DFT results

Crystal	Case	Functional	Remark	IR band intensity per simulation cell (sum over both field directions parallel to the surface) [km/mol]
α-cristobalite SiO2(101) with a single-silanol density of 4.9 nm⁻²	band of the O-H stretch of weakly hydrogen-bonded OH bonded to Si (the lower in wavenumber of 2 such; one mode per cell) at the reacting site after the step O-SiMe3* + [AlMe2(OiPr)]2 → O-Al2Me3(OiPr)2* + SiMe4 (earlier: SiMe3(NMe2) binds at O-H and loses NMe2 as HNMe2), computational cell 1.6 nm² in area	PBEsol	not checked against measurements; the product may have lower forms; rough, from few k-points	510